1. Co6Pd (R-3m), (11-20) surface plane, t_film = 5.0 Å: PBEsol work function Φ 4.52 eV
2. KGaTe2 (I-42d): r2SCAN volume 36.4 Å3/atom